Calculated properties

AgCuIrF6 in P4_2nm by DFT (r2SCAN) => worst-axis resistivity scaling figure of merit ρ_0 × λ 366 ×10⁻¹⁶ Ω m², current spin polarization -100 %